Computed values

| formula | symmetry | theory | remark | result |
|---|---|---|---|---|
| trigonal TiV2Rh9 | No. 164 | HSE06 | without LO-TO splitting | maximum zone-center phonon frequency (no LO-TO splitting) 286 cm⁻¹ |
| orthorhombic Ga4NAs3 | No. 38 | r2SCAN | without LO-TO splitting | maximum zone-center phonon frequency (no LO-TO splitting) 485 cm⁻¹ |
| hexagonal CaAuAs | No. 186 | RPA@r2SCAN | doubtful: it includes the strain energy of another functional's geometry | formation enthalpy -0.89 eV/atom |
| orthorhombic Ru5Ag3 | No. 38 | r2SCAN | - | D(E) averaged from about 0.2 eV below to about 0.2 eV above EF 1.018 states/eV per atom |